Simulation summary

FeNi2Ir [Pmmn] by r2SCAN -> average Bader charge of Fe 0.68 e, average Bader charge of Ni 0.04 e, average Bader charge of Ir -0.75 e
RbNiMnS3 [P2_1/m, No. 11] by r2SCAN -> average Bader charge of Rb 0.83 e, average Bader charge of Ni 0.62 e, average Bader charge of Mn 1.34 e, average Bader charge of S -0.93 e
Sr3PdIn3Ge2 [P-62m, No. 189] by r2SCAN -> average Bader charge of Sr 1.33 e, average Bader charge of Pd -1.09 e, average Bader charge of In -0.07 e, average Bader charge of Ge -1.34 e
W3Mo5 [Amm2, No. 38] by r2SCAN -> average Bader charge of W -0.12 e, average Bader charge of Mo 0.07 e
Nb12IrIn3 [Pmmm, No. 47] by r2SCAN -> average Bader charge of Nb 0.38 e, average Bader charge of Ir -2.13 e, average Bader charge of In -0.82 e
Ag3IrCl7 [Cm] by r2SCAN+rVV10 -> average Bader charge of Ag 0.66 e, average Bader charge of Ir 1.12 e, average Bader charge of Cl -0.44 e
NbCo4Ru [F-43m] by r2SCAN -> average Bader charge of Nb 1.25 e, average Bader charge of Co -0.19 e, average Bader charge of Ru -0.51 e
Sr3NiIr2O9 [P-3m1, No. 164] by r2SCAN+U -> average Bader charge of Sr 1.65 e, average Bader charge of Ni 1.43 e, average Bader charge of Ir 2.05 e, average Bader charge of O -1.16 e
Mg2CuAg5 [Pbam, No. 55] by r2SCAN -> average Bader charge of Mg 1.57 e, average Bader charge of Cu -0.29 e, average Bader charge of Ag -0.57 e
TiSnBi [Fddd, No. 70] by r2SCAN -> average Bader charge of Ti 1.01 e, average Bader charge of Sn -0.50 e, average Bader charge of Bi -0.51 e
Y5In2O2 [Imma, No. 74] by r2SCAN -> average Bader charge of Y 1.53 e, average Bader charge of In -2.28 e, average Bader charge of O -1.54 e
V12Co [R-3m, No. 166] by r2SCAN -> average Bader charge of V 0.13 e, average Bader charge of Co -1.51 e
Tm2Cu2In [P4/mbm, No. 127] by r2SCAN -> average Bader charge of Tm 1.50 e, average Bader charge of Cu -1.14 e, average Bader charge of In -0.73 e
Ca2Ir3O9 [Im-3, No. 204] by r2SCAN -> average Bader charge of Ca 1.67 e, average Bader charge of Ir 1.91 e, average Bader charge of O -1.01 e
SrCu2Al [R3m, No. 160] by r2SCAN -> average Bader charge of Sr 1.34 e, average Bader charge of Cu -1.03 e, average Bader charge of Al 0.72 e
RhPt2Cu [Cmmm, No. 65] by r2SCAN -> average Bader charge of Rh 0.14 e, average Bader charge of Pt -0.28 e, average Bader charge of Cu 0.43 e